r²SCAN predicts that the (110) surface of O4 Si1 Zr1 [I41/amd] has a γ_surf of 1.41 J m⁻².
r²SCAN gives the (010) surface of TlSrO2 [Cmmm] a γ_surf of 0.56 J m⁻².
r²SCAN gives the (101) surface of chalcopyrite LiAlTe2 a γ_surf of 0.40 J m⁻².
PBEsol predicts that the (011) surface of Al6 Co5 [Immm] (non-spin-polarized) has a γ_surf of 2.40 J m⁻².
r²SCAN predicts that the (0001) surface of Ir1 Pt1 [R-3m] has a γ_surf of 1.47 J m⁻².
r²SCAN predicts that the (110) surface of Ge15 Nb1 O48 Sr16 [Fm-3m] has a γ_surf of 1.46 J m⁻².
r²SCAN gives the (310) surface of Nb2B [I4/mcm] a γ_surf of 3.03 J m⁻².
r2SCAN+rVV10 predicts that the (100) surface of Ba3 Pb2 S7 [P21/c] has a γ_surf of 0.41 J m⁻².
r²SCAN gives the (001) surface of Ag1 Cu3 [P4/nmm] a γ_surf of 0.97 J m⁻².
r²SCAN predicts that the (100) surface of Ag1 Hg8 O16 Zn7 [P-1] has a γ_surf of 0.40 J m⁻².
r²SCAN gives the (010) surface of Mo3 Nb4 Ti1 [Pmmm] a γ_surf of 2.53 J m⁻².
r2SCAN+rVV10 predicts that the (10-15) surface of Hg1 Mo1 N2 [P63mc] (remark: perhaps lowered by a distortion) has a γ_surf of 1.14 J m⁻².
r²SCAN gives the (121) surface of Mo1 V1 Zr1 [Imma] a γ_surf of 2.39 J m⁻².
r²SCAN predicts that the (110) surface of cubic perovskite BaNbO3 [Pm-3m] has a γ_surf of 1.52 J m⁻².
r2SCAN+rVV10 gives the (110) surface of P4O8 [C2/c] a γ_surf of 0.19 J m⁻².
r²SCAN predicts that the (103) surface of Cu1 Er2 Ga1 [P4/mmm] (remark: perhaps lowered by a distortion) has a γ_surf of 1.34 J m⁻².
r2SCAN+rVV10 gives the (100) surface of CsCl-type RuSi [Pm-3m] a γ_surf of 2.24 J m⁻².
r²SCAN gives the (11-20) surface of Cu5 Si1 [P-62m] a γ_surf of 1.34 J m⁻².
r²SCAN predicts that the (110) surface of Cr1 Hf1 Si1 [Pnma] has a γ_surf of 2.29 J m⁻².
r²SCAN predicts that the (331) surface of PtZnGe [F-43m] has a γ_surf of 1.03 J m⁻².
r2SCAN+rVV10 gives the (111) surface of Ge1 S6 Sb3 [Cmc21] a γ_surf of 0.39 J m⁻².
r²SCAN predicts that the (211) surface of Ba4 O12 Ti1 Zr3 [I4mm] has a γ_surf of 1.33 J m⁻².
r²SCAN predicts that the (10-10) surface of Ga1 N2 Ti3 [P63/mmc] has a γ_surf of 1.69 J m⁻².
r²SCAN predicts that the (112) surface of Al1 Mg1 Si1 [Pnma] has a γ_surf of 0.71 J m⁻².